DFT results

Task: estimate the r²SCAN result for tetragonal Ta₄Tc (I4/m).
Answer: density 15.88 g/cm³, energy above competing phases 17 meV/atom, cohesive energy 7.87 eV/atom and states at Fermi level 0.76 per eV per atom